Simulation summary

## AlAu (I4/mcm, tetragonal), (110) slab, d_slab = 12.3 Å
r2SCAN meta-GGA results
remark: doubtful
mean density of states in a window of roughly ±0.2 eV centred on E_F: 0.305 states/eV per atom

## CuSiSr₂ (R3m, rhombohedral), (112̄0) slab, d_slab = 4.2 Å
MS-B86bl results
WF: 2.5 eV

## γ-NOTa, bismuth incorporated on the tantalum sublattice (next to 4 N and 2 O), 1 out of 16
HSE06 hybrid DFT results
unit-cell parameter a: 13.12 Å
unit-cell parameter b: 3.846 Å
unit-cell edge length c: 6.755 Å
mean dopant–neighbour distance over the 6 closest atoms: 2.179 Å
volumetric strain based on volume per atom: 1.203 %

## C₂MoN₂Zr₃ (Cm, monoclinic), (010) slab, d_slab = 4.8 Å
DFT (PBEsol) results
E_surf: 2.9 J m-2

## MgCdZn2S4 (P3m1), P substituting for S (next to 3 Cd and 1 Zn), 25% P
TPSS results
calculated largest eigenvalue gap in the neighborhood of the Fermi level: 0.709 eV
calculated highest occupied to lowest unoccupied eigenvalue gap: 0.000 eV

## PtS₉SeSn₄ (Cm, monoclinic)
optB86b-vdW results
calculated bandgap energy: 1.3 eV

## Cu₂Se₃Te (Cc, monoclinic), (010) slab, d_slab = 17.1 Å
DFT (PBEsol) results
ionisation energy: 4.7 eV

## CN (Pnnm, orthorhombic), beryllium incorporated on the nitrogen sublattice, 1 out of 16
DFT (PBEsol) results
remark: doubtful: the moment doesn't fit the electron count, so bands are partly filled on this k-mesh
net magnetic moment of the simulation cell (spin only): 0.874 μB
largest local magnetic moment (spin contribution): 0.148 μB

## Cl₈Hg₂PdRb₂ (C2/m, monoclinic), neutral mercury on the rubidium site, periodic cell with 26 atoms
r2SCAN meta-GGA results
net magnetic moment of the simulation cell (spin only): 1 μB
largest local magnetic moment (spin contribution): 0.458 μB

## NbSnZr (I4/mmm, tetragonal), silicon incorporated on the tin sublattice, 1 out of 10
OFR2 results
mean density of states in a window of roughly ±0.4 eV centred on E_F: 0.605 states/eV per atom

## In₂PtSc (Cmcm, orthorhombic), (001) slab, d_slab = 7.6 Å
r2SCAN meta-GGA results
E_surf: 1.3 J m-2

## AgCdGaTe₃ (Cm, monoclinic), gold incorporated on the silver sublattice, 1 out of 6
r²SCANh results
calculated largest eigenvalue gap in the neighborhood of the Fermi level: 0.680 eV
calculated highest occupied to lowest unoccupied eigenvalue gap: 0.680 eV

## Sc4PdIn3, (110) film, about 9 Å thick (on the ordered crystal's own axes), with Tl for the outermost In
HSE06 hybrid DFT results
mean density of states in a window of roughly ±0.2 eV centred on E_F: 0.523 states/eV per atom

## AlRu₂Ti (P4/mmm, tetragonal), (110) slab, d_slab = 8.5 Å
DFT (PBEsol) results
WF: 4.7 eV

## MgMoN2 (P63/mmc), V substituting for Mg, 1 in 8
r²SCAN+D3(BJ)-ATM results
substitution energy E_sub: 1.3 eV

## Pt₅Sn₂ (P4/mmm, tetragonal), palladium incorporated on the platinum sublattice (12-fold site), 1 out of 20
GAM results
substitution energy E_sub: -0.2 eV